Computed values

binary-encounter-Bethe (BEB) theory on G0W0 levels//ωB97X-D3(BJ) run on gaseous Ge(SiH3), name: (silyl)germanium (remark: not checked against measurements) finished: Maxwellian EII rate coefficient at kT_e = 2 eV = 9e-16 m³/s, Maxwellian EII rate coefficient at kT_e = 3 eV = 5.1e-15 m³/s, Maxwellian EII rate coefficient at kT_e = 5 eV = 2.4e-14 m³/s, Maxwellian EII rate coefficient at kT_e = 10 eV = 9.4e-14 m³/s